First-principles data

According to r²SCAN+rVV10, HfSnS2Se2 in C2/m, #12 has a formation energy per atom of -1.07 eV/atom.
According to r²SCAN+D3(BJ)-ATM, CaCuF6 in R-3, #148 (remark: doubtful: the average over energy may be far from the value at the Fermi level itself, and can even change the other way) has a density of states within about 0.2 eV of the Fermi energy of 0.638 states/eV per atom.
According to PBEsol, Li2SnO3 in Cmmm, #65 (+2.4% [100] uniaxial strain) has a strain energy of 4.136 meV/atom and a uniaxial tensile stress (negative in compression) of 5.135 GPa.
At the LDA level, PbAlBHfSe6 in R3 shows a conduction-band effective mass of 0.29 m0.
At the PBEsol level, KHClI in Pm, #6 shows a lattice parameter b of 4.601 Å, a crystallographic density D_x of 2.340 g/cm3, an average nearest-neighbor distance ⟨d_NN⟩ of 2.047 Å and a ⟨d_NN⟩ for Cl of 1.385 Å.
At the r2SCAN level, Pb4SnSe2Te3 in R3m (-3% biaxial strain in the (0001) plane) shows a length of lattice vector a of 4.360 Å, a lattice parameter c of 56.75 Å, a crystallographic density D_x of 7.937 g/cm3, an average nearest-neighbor distance ⟨d_NN⟩ of 3.122 Å, a minimum distance from Sn to its nearest neighbors of 3.134 Å and a maximum distance from Sn to its first-shell neighbors of 3.150 Å.
At the PET-OMat-S (machine-learned potential) level, Y3Pt2NiGa3 in P-62m shows a formation energy per atom of -0.96 eV/atom.
At the PET-OMat-S (machine-learned potential) level, Hg3S2Se in P-4m2, #115 shows a formation energy per atom of -0.14 eV/atom.
According to r2SCAN, HfPtPd2 in P4/mmm, #123 has an elastic stiffness coefficient c13 of 160.3 GPa, an elastic stiffness coefficient c33 of 313.8 GPa, an elastic stiffness coefficient c44 of 118.8 GPa, a Poisson's ratio (Voigt–Reuss–Hill average) of 0.300, a longitudinal acoustic velocity (polycrystalline average) of 4.782 km/s and a polycrystalline transverse sound velocity of 2.557 km/s.
At the PBEsol level, KCaP in P-62m (remark: doubtful: the cell is unstable against strain in DFT) shows an elastic stiffness coefficient c11 of 23.72 GPa, an elastic stiffness coefficient c12 of 62.25 GPa, an elastic stiffness coefficient c13 of 18.55 GPa, an elastic stiffness coefficient c33 of 62.79 GPa and an elastic stiffness coefficient c44 of 11.68 GPa.
According to PET-OMat-S (machine-learned potential), MnHfF6 in P-1, #2 has an average volume per atom of 17.8 Å3/atom.
According to AM05, CdSiTeO6 in P312, #149 (remark: doubtful: it includes the strain energy of another functional's geometry) has a formation energy per atom of -1.55 eV/atom.
At the PET-MAD-S 1.6 (machine-learned potential) level, YRhGe3 in I4mm, #107 shows an elastic stiffness coefficient c44 of 29.78 GPa, a Poisson's ratio (Voigt–Reuss–Hill average) of 0.367, a longitudinal acoustic velocity (polycrystalline average) of 4.359 km/s, a polycrystalline transverse sound velocity of 1.998 km/s and an elastic-constant Debye temperature T_D of 251.9 K.
At the PET-MAD-S 1.6 (machine-learned potential) level, ordered AgMg0.5Hg0.5F3 in R-3, #148 shows a lowest zone-center optical phonon frequency (negative if imaginary) of 38.75 1/cm.
At the HSE06 level, BaSr2Ca3Mg6 in C2/m, #12 shows a computed electronic band gap of 0.00 eV.
According to rigid-ion Morse (force field), Ca2ZnO3 in Immm, #71 has a bulk elastic modulus of 117 GPa.
At the HSE06 level, LaBN2 in R-3m, #166 ((10-10) biaxial strain, ε = -1.5%) shows a computed electronic band gap of 3.64 eV.
At the LDA level, wurtzite BeO in P63mc, #186 (+2% (10-10) biaxial strain, out-of-plane dimension fixed) shows a strain energy of 9.261 meV/atom and a mean biaxial stress (tension positive) of 10.70 GPa.
At the r2SCAN level, AgBSeS in Cc shows a crystallographic density D_x of 4.498 g/cm3, an average nearest-neighbor distance ⟨d_NN⟩ of 2.082 Å, a length of lattice vector a of 7.780 Å, a lattice parameter b of 9.256 Å, a lattice parameter c of 5.351 Å and a conventional unit cell angle β of 118.3 °.
At the HSE06 level, AlB2N3 in P63mc, #186 (under an applied pressure of 4 GPa) shows a computed electronic band gap of 5.28 eV.
At the PBEsol level, ZrTaAg in P4/nmm, #129 shows an elastic stiffness coefficient c33 of 183.4 GPa, an elastic stiffness coefficient c44 of 72.03 GPa, a ħω_p (directional average) of 4.810 eV, a free-carrier plasma energy in the ab plane of 5.144 eV, a Drude plasma energy ħω_p along the c axis of 4.060 eV and a ρ_0λ averaged over transport directions of 9.707 10⁻¹⁶ Ω m².
According to PBEsol, Cd5ZnSe3STe2 in Cm, #8 has a formation energy per atom of -0.51 eV/atom.
According to HSE06, Rh2Sn3Pb in Fmm2, #42 (under an applied pressure of 12 GPa) has a lowest zone-center optical phonon frequency (negative if imaginary) of 97.81 1/cm.
According to PBEsol, La6MoSe12 in R-3, #148 has a bulk elastic modulus of 47 GPa.